the HfZrAuAg(110) surface in P4mm, tetragonal (12.2 Å film) was studied in r²SCAN+SOC, where its N(E) within ~0.2 eV of E_F equals 0.612 states/eV per atom. the BaMg2AgGa(100) surface in I4mm, tetragonal (7.0 Å film) was studied in optB88-vdW (remark: doubtful), where its N(E) within ~0.2 eV of E_F equals 0.838 states/eV per atom.